Simulation summary

Compound  Symmetry  Case  Method  Remark  Result
Ba2RuNbO6  P4/mmm  +3% biaxial strain in the (001) plane, other dimensions held  PBE  -  calculated band gap 0.00 eV
Hf₄CrCN₄  R3m, #160  using the Hf₄TiCN₄ cell parameters  r2SCAN  -  N(E) within ~0.2 eV of EF 0.238 states/eV per atom; spin polarization ratio near the Fermi energy -6.57 %; maximum site-projected spin moment 2.538 μB
Rb₂Ti₃CrO₉  C2/m, #12  -  PBE+U  -  E_f -2.93 eV per atom
In₃Al₂BN₆  P31m, #157  -  PET-OMat-S (machine-learned potential)  -  bulk elastic modulus 160 GPa
ZnHgS₂  P3m1, #156  -  MACE-MPA-0 (machine-learned potential)  -  atomic volume 23.4 Å3/atom
Cr₂FeRuN  P4/mmm, #123  -  PBE  -  E_f -0.07 eV per atom
SnGeSi₄  Imm2, #44  biaxially strained by -2.25% in the (001) plane, cell otherwise fixed  HSE06@PBE  doubtful: the step to a band edge, which was taken from another method's bands, may not hold here  calculated min. direct gap 0.914 eV
MoReS6  P4/m  -  PBE  -  minimum optical phonon frequency ω_min at the Γ point (imaginary modes negative) 54.86 cm-1
Cu2ScGaO4  P-3m1  -  PBE0  -  calculated band gap 3.01 eV
CuAlI₄  -  freestanding sheet, +0.5% in-plane biaxial strain  PW91  -  electron affinity 4.29 eV
Ru₂GeSi  P2₁, #4  +1% biaxial strain parallel to (001)  PET-OMat-S (machine-learned potential)  -  minimum optical phonon frequency ω_min at the Γ point (imaginary modes negative) 119.6 cm-1
Ga₄Te₂SeS  -  freestanding sheet, -2% uniaxial strain along the shortest lattice vector  PBEsol  -  strain-induced change in total energy 2.991 meV/atom; σ2D (uniaxial, tensile positive) -1.415 N/m
bismuth sulfide  -  freestanding sheet, uniaxial strain of +6% parallel to the shortest primitive vector, no Poisson relaxation  PBE  -  electron affinity 5.73 eV
HfZr₂TiN₄  P2/m, #10  +3.6% biaxial strain parallel to (001)  r2SCAN  -  cell length a 5.683 Å; b 3.292 Å; c-axis length 5.406 Å; ρ 8.156 g/cm3; nearest-neighbor distance averaged over all atoms 2.266 Å; shortest N–neighbor distance in the first coordination shell 2.251 Å
Fe2CoPt3Ni2  Cmmm  -  WC  -  net magnetization 1.26 μB per atom
Mg3Zn5S8  Pm  -1% biaxial strain in the (100) plane  r2SCAN  -  conduction-band effective mass 0.22 m_0